Calculated properties

With AM05, we obtain for L12 LaPd3 in Pm-3m (-3.6% biaxial strain in the (001) plane) a lowest optical-branch frequency at the BZ center (negative for an imaginary mode) of 96.42 1/cm.
Measurements on BaMg2Bi2 (Al2CaSi2 type, P-3m1) find a density of 5.95 g/cm³ (X-ray density). With GGA-PBEsol, we obtain for BaMg2Bi2 in #12 a lattice parameter a of 8.396 angstrom, a b-axis length of 4.859 angstrom, a unit-cell parameter c of 8.164 angstrom, a mass density of 6.022 g/cc, a mean distance to the closest neighbouring atom of 3.068 angstrom and an average nearest-neighbor distance around Bi (CN = 4) of 2.957 angstrom.
Calculations on RuMg in P-6m2 with GGA-PBEsol yield a lowest optical-branch frequency at the BZ center (negative for an imaginary mode) of 156.8 1/cm.
Calculations on half-Heusler TiIrSb with LDA yield a CBM effective mass of 0.61 m0.
Calculations on half-Heusler TiNiSi with GGA-PBEsol (remark: doubtful) yield a mean clamped-ion dielectric constant of 21.31, a direction-averaged lattice contribution to the thermal conductivity at 300 K of 36.77 W/(m·K), a mean κ_lat of the monoisotopic crystal at T = 300 K of 41.95 W/(m·K) and an isotropically averaged refractive index n(λ → ∞) of 4.617.
Calculations on HfTaNb2N4 in P4mm with r²SCAN yield a density of states within about 0.2 eV of the Fermi energy of 0.391 states/eV per atom.
With PET-OMAD-S (machine-learned potential), we obtain for K2S in Fm-3m a direction-averaged lattice contribution to the thermal conductivity at 300 K of 3.421 W/(m·K) and a mean κ_lat of the monoisotopic crystal at T = 300 K of 3.444 W/(m·K).
With PET-OMat-S (machine-learned potential), we obtain for HfTi2N3 in #139 a ΔEf of -1.78 eV atom⁻¹.